Computed values

[HSE] V_C near the nitrided SiO2/4H-SiC interface on the polar faces, 3.2 Å into the 4H-SiC from interface 2, the C face, (000-1), of 4H-SiC against nitrided SiO2, at a site bonded to 4 Si (remark: one site in one model; includes a wider rearrangement of the stack; the carrier is trapped on other atoms nearby; involves a charge that breaks a bond of the interface's own; not converged with the cell's size; this method missed its lab check): ε(+2/+1) − E_VBM, 4H-SiC = 1.16 eV, E_C − E(+2/+1) for 4H-SiC = 1.97 eV, thermodynamic transition level ε(+2/+1) relative to the valence band maximum of amorphous SiO2 = 3.47 eV, E_c − E(+2/+1), amorphous SiO2 = 4.00 eV